Task: estimate the DFT (r2SCAN) result for Al2O13Si2SnTi2 in P312.
Answer: ΔEf -2.96 eV per atom

Q: What does DFT (r2SCAN) give for CdGeK2Te6Zn2 in C2/c?
A: The atomic volume is 34.8 Å^3/atom.

Task: estimate the DFT (r2SCAN) result for AlNTi2 in P63/mmc.
Answer: ΔEf -1.29 eV per atom

Q: What does DFT (r2SCAN) give for the (2-1-12) surface of AlAsO6Sn in P312?
A: The surface energy σ is 1.70 J/m^2.

Task: estimate the G0W0 with the Wannier-Mott model (from r2SCAN) result for AlGa2P3 in P3m1 (remark: with the binding by the Wannier-Mott model).
Answer: lowest zero-momentum exciton energy EX (G0W0/BSE) 2.99 eV

Task: estimate the DFT (r2SCAN) result for the (101) surface of RaHg in Cmcm.
Answer: surface energy σ 0.39 J/m^2

Task: estimate the DFT (r2SCAN) result for the (0001) surface of Li2Ti3N4 in R-3m.
Answer: surface energy σ 0.27 J/m^2

Task: estimate the r2SCAN+U result for CrLu2O7Ta in P4122 (remark: the magnetic order is undecided).
Answer: magnetization M 0.27 μB/atom